Crystal  Case  Functional  Remark  Result
SiHCl3* dissociation into SiCl3* and H* on the Si-terminated (112) surface of tetragonal MoSi2 with 6.5 preadsorbed Br atoms per nm²  1.24 nm² cell  RPBE//rev-vdW-DF2  the layer has a lower arrangement that the search missed; the surface itself rearranges; counts from the reactant's rearranged layer; the top may be too high, as its layer is in a higher form than the reactant's  energy of the transition state relative to the gas-phase reactant 2.85 eV
parallel bilayer of Bi2Te3 in AbCaB CaBcA stacking  sites lettered from the bottom, anions in capitals  rev-vdW-DF2  not checked against measurements; sensitive to the choice of valence shells  interlayer spacing between the facing atomic planes 2.749 Å